Computed values

trigonal SnGe2STe2 in P-3m1 by PET-MAD-S 1.6 (machine-learned potential) -> lowest optical phonon at the zone centre (negative if imaginary) -115.2 cm⁻¹
rhombohedral elemental sulfur, 1 GPa by HSE06+D3 -> lowest optical phonon at the zone centre (negative if imaginary) 85.33 cm⁻¹
tetragonal BeNa2GeO4 in I-4 by DFT-PBEsol -> lowest optical phonon at the zone centre (negative if imaginary) 132.9 cm⁻¹
monoclinic C2N4O4S3 in C2/c by r2SCAN+D3(BJ) -> lowest optical phonon at the zone centre (negative if imaginary) 43.48 cm⁻¹
hexagonal MgIn2P2 in P6_3/mmc by DFT-PBEsol -> lowest optical phonon at the zone centre (negative if imaginary) 35.53 cm⁻¹
indium(II) sulfide (InS), ultrathin sheet by DFT-PBEsol -> lowest optical phonon at the zone centre (negative if imaginary) 43.76 cm⁻¹
Mo2P in I4/mcm by SG4 -> lowest optical phonon at the zone centre (negative if imaginary) 147.6 cm⁻¹
tetragonal Lu2PN2 in I4/mmm by MACE-MPA-0 (machine-learned potential) -> lowest optical phonon at the zone centre (negative if imaginary) 65.91 cm⁻¹
tetragonal Lu2BiO2 in I4/mmm by SevenNet-0 (machine-learned potential) -> lowest optical phonon at the zone centre (negative if imaginary) 37.43 cm⁻¹
rhombohedral Pt3Cu2 in R-3m by MEAM (force field) -> lowest optical phonon at the zone centre (negative if imaginary) 42.04 cm⁻¹
tetragonal Hf4VC2N3 in I4mm by SevenNet-l3i5 (machine-learned potential) -> lowest optical phonon at the zone centre (negative if imaginary) 61.37 cm⁻¹
rhombohedral butter of arsenic (AsCl3) in R-3 by r2SCAN+D3(BJ) -> lowest optical phonon at the zone centre (negative if imaginary) 38.65 cm⁻¹
tetragonal CoCu5Ni2 in I4/mmm by DFT-PBEsol -> lowest optical phonon at the zone centre (negative if imaginary) 142.5 cm⁻¹
Mn16GaGe in C2/m by PET-OMat-S (machine-learned potential) -> lowest optical phonon at the zone centre (negative if imaginary) -50.04 cm⁻¹
TiCu2Pt in P4/mmm by PET-OMat-S (machine-learned potential) -> lowest optical phonon at the zone centre (negative if imaginary) 88.53 cm⁻¹
monoclinic BeMg2Te2Se in Cm by DFT-PBEsol -> lowest optical phonon at the zone centre (negative if imaginary) 32.17 cm⁻¹, mean electronic relative permittivity 6.077, long-wavelength refractive index (mean over directions) 2.465
tetragonal Pd4Au5 in I4/mmm by SevenNet-0 (machine-learned potential) -> lowest optical phonon at the zone centre (negative if imaginary) 59.66 cm⁻¹
monoclinic Ti8Co4SnSb3 in Cm by PET-OMat-S (machine-learned potential) -> lowest optical phonon at the zone centre (negative if imaginary) 67.10 cm⁻¹
tetragonal Sc2TiPd in P4/mmm by MACE-MPA-0 (machine-learned potential) -> lowest optical phonon at the zone centre (negative if imaginary) 110.7 cm⁻¹
trigonal Rh2Pt7 in P-31m by DFT-PBEsol -> lowest optical phonon at the zone centre (negative if imaginary) 78.41 cm⁻¹
triclinic C7H6IN3O4S2 in P1 by rVV10 -> lowest optical phonon at the zone centre (negative if imaginary) 48.11 cm⁻¹
orthorhombic Cu2CdSiTe4 in Aem2 by PET-MAD-S 1.6 (machine-learned potential) -> lowest optical phonon at the zone centre (negative if imaginary) 32.24 cm⁻¹
monoclinic MnPtS4 in C2/m by BEEF-vdW -> lowest optical phonon at the zone centre (negative if imaginary) 103.7 cm⁻¹
orthorhombic Ga7N3As3Sb in Imm2 by PET-OMAD-S (machine-learned potential) -> lowest optical phonon at the zone centre (negative if imaginary) 43.79 cm⁻¹
cubic SrMoSe3 in Pm-3m by DFT-PBEsol -> lowest optical phonon at the zone centre (negative if imaginary) -78.47 cm⁻¹
AgZn5 in P-62m by HSE12s -> lowest optical phonon at the zone centre (negative if imaginary) 96.27 cm⁻¹
monoclinic CCl3F3Si in C2/m, 1.5 GPa by HSE06+D3 -> lowest optical phonon at the zone centre (negative if imaginary) 18.09 cm⁻¹
tetragonal La2As in I4/mmm by MACE-MPA-0 (machine-learned potential) -> lowest optical phonon at the zone centre (negative if imaginary) 24.92 cm⁻¹
tetragonal In2GaP2As in I4mm by MACE-MPA-0 (machine-learned potential) -> lowest optical phonon at the zone centre (negative if imaginary) -87.86 cm⁻¹
LaMnAl6 in P4/mmm by DFT (r2SCAN) -> lowest optical phonon at the zone centre (negative if imaginary) 81.74 cm⁻¹
tetragonal Pd8Ag in I4/mmm by PET-OMat-S (machine-learned potential) -> lowest optical phonon at the zone centre (negative if imaginary) -35.11 cm⁻¹
orthorhombic Au2CuIn in Pmmn by DFT-PBEsol -> lowest optical phonon at the zone centre (negative if imaginary) 42.61 cm⁻¹